DFT results

| Compound | Symmetry | Case | Theory | Remark | Result |
|---|---|---|---|---|---|
| α-quartz SiO2 | P3221 | Zr on Si's site, charge 0, atom: O with 2 Si at 1.62 to 1.63 Å, 3.4 Å from the defect | r²SCAN | - | ground-state Bader charge of O -1.62 e; Δq<sub>Bader</sub>(O) relative to the pristine bulk 0.00 e |
| diamond cubic elemental silicon | - | Ga<sub>Si</sub>–Pt<sub>Si</sub> complex, total spin moment of 0 μB in the +1 charge state and 1 μB in the 0 charge state | DD-r²SCAN | such values missed their lab check | vertical emission energy for recombination of a conduction band electron with the defect in charge state +1 0.60 eV; vertical defect-to-conduction-band transition energy, initial charge 0 0.86 eV; vertical emission energy for recombination of a valence band hole with the defect in charge state 0 0.29 eV; vertical absorption energy for exciting a valence band electron to the defect at charge +1 0.55 eV |
| gaseous GeMe3(NMe2) | - | name: (dimethylamino)trimethylgermane | binary-encounter-Bethe (BEB) theory on Hartree-Fock orbitals with an ωB97M-V threshold | not checked against measurements | Maxwellian EII rate coefficient at kT_e = 2 eV 6.1e-16 m³/s; Maxwellian EII rate coefficient at kT_e = 3 eV 4.2e-15 m³/s; Maxwellian EII rate coefficient at kT_e = 5 eV 2.6e-14 m³/s; Maxwellian EII rate coefficient at kT_e = 10 eV 1.4e-13 m³/s |
| Pca2₁ ZrO<sub>2</sub> with 6.25% Sc on cation sites, compensated by vacancies on 1.56% of O sites | - | biaxially strained (+1%) (111) film, single Zr<sub>30</sub>Sc<sub>2</sub>O<sub>63</sub> SQS, coherent polarization reversal by exchange of the polar and nonpolar spacer layers | r²SCAN+rVV10 | this method missed its lab check; real films switch at far lower fields | E<sub>c</sub>,int from the path's maximum slope, forward direction 7.5 MV/cm; intrinsic coercive field for backward switching, from the steepest slope of the energy path 6.5 MV/cm |
| α-gallium mononitride | - | Si<sub>N</sub> center, total spin moment of 1 μB in the +2 charge state and 2 μB in the +1 charge state, with a metastable structure in the +1 charge state | HISS | it has rearranged away from the named sites; one charge is never the lowest (negative U); the same atoms are lower as another defect; such barriers missed their lab check, and real ones can be far lower | Marcus activation energy for electron capture by the defect in charge state +2 0.03 eV; Marcus barrier height for hole trapping at the defect with charge +1 1.08 eV |
| otherwise H-covered Si0.5Ge0.5(001)-2×1, strained to the lattice of Si (−2.0%) | - | reaction SiHCl3(g) → SiHCl2* + Cl* (dissociative adsorption) at the two atoms of one dimer (bare Si and bare Si), 2.36 nm² cell | transition-state theory on ωB97M-V//r²SCAN+rVV10 | r2SCAN+rVV10 missed its lab check on barriers; one random arrangement of the alloy | log10(k/s⁻¹) from the adsorbed state at 800 °C 10.5; log10(k/s⁻¹) from the adsorbed state at 1000 °C 10.7 |
| amorphous Si<sub>36</sub>N<sub>22</sub>C<sub>28</sub>H<sub>54</sub> (SiCN:H, [H] = 39 at.%) | - | reaction Si-C + H2S → Si-SH + H-C of one molecule with one Si-C bond, one typical bond, r = 1.84 Å, θ(Si–C–X) = 106°/113°/114°, nearest neighbors of attacked Si: 2 N and 2 C, of leaving C: 2 H and 2 Si | rev-vdW-DF2 on r²SCAN+rVV10 geometries | barely checked against measurements; the glass is a bond-switching model; probably about 0.2 eV too low, to judge by coupled cluster on molecules | saddle-point energy (isolated molecule + pristine glass taken as zero) 1.95 eV; energy barrier relative to the most stable pre-reaction complex at the bond 1.23 eV |
| amorphous phase of In-Ga-Zn-O with 1:4:1 cation stoichiometry | - | Ga atom (bonded to 4 O; 2.93 Å from the defect) at interstitial H (charge -1; as a hydroxyl; nearest metals Ga at 2.4 Å, Ga at 2.5 Å, Ga at 2.9 Å, In at 3.1 Å and Ga at 3.3 Å) | r²SCAN | not checked against measurements; a learned potential made the glass; metals trap two of the electrons, and in HSE06 such forms are almost never as stable as charge +1; without the cell's charged background, about 0.2 eV higher per unit of positive charge; with the core hole its sign may differ | Ga 1s binding energy shift in the initial-state approximation, relative to the Ga mean in the pristine film 0.26 eV; initial-state Ga 1s core-level binding energy shift relative to the same atom in the defect-free structure 0.05 eV |